First-principles data

In2GaAs2Sb [Imm2], -1.5% biaxial strain in the (001) plane; GGA-PBE; maximum distance from As to its first-shell neighbors: 2.675 Å; ε⊥ (normal to the (001) plane): 1.444 %
TaNbAsP [Imm2], +1% equibiaxial strain in (001); GGA-PBE; maximum distance from As to its first-shell neighbors: 2.629 Å; ε⊥ (normal to the (001) plane): -0.921 %